At the PBE level, a SnSi2Ge3(100) slab (space group I-4m2, #119) (4.1 Å film with H-terminated surfaces) shows an electron affinity χ of 3.33 eV.
According to r2SCAN, Y2O3 (space group R-3c, #167) has a theoretical maximum gap around the Fermi energy of 5.059 eV and a theoretical gap between the highest occupied and lowest unoccupied levels of 5.059 eV. Experiment gives Y2O3 (Ia-3) a band gap of 5.6 eV (approximate).
According to PBE+D3(BJ), a sheet of NbSe2 (space group P63/mmc) (4 layers) has a ⟨dNN⟩ of 2.596 Å, a distance between the outermost atomic planes of 22.37 Å and an average interlayer spacing of 6.329 Å.
At the LDA level, B substituting for N (site 1 of 3) in Hf5ZrN6 (space group P-6m2) (16.7% B) shows a density of states N(E) averaged over approximately EF ± 0.4 eV of 0.347 states/eV per atom.
According to r2SCAN, a Rb2SiF6(110) slab (space group Fm-3m, #225) (thickness t = 12.2 Å) has an electron affinity χ of 0.80 eV.
At the PBEsol level, Nb2AgLiN3F3 (space group C2, #5) (remark: doubtful) shows a directionally averaged hole effective mass (harmonic mean) of 0.701 m0.
At the PBEsol level, Hg2Zn3S4Se (space group R3m) shows an electron effective mass m* of 0.06 m0.
According to PBEsol, Te substituting for Cl in a sheet of PbCl2 (12.5% Te) has a total spin magnetic moment of the cell of 1 μB and a highest spin moment of any atom of 0.266 μB.